We ran AM05 on Ti2Cu3 in P4/nmm, tetragonal and found that its mean density of states in a window of roughly ±0.2 eV centred on EF is 0.539 states/eV per atom, its degree of spin polarisation around EF is -6.16 % and its largest single-site spin moment (m_max) is 0.217 Bohr magnetons.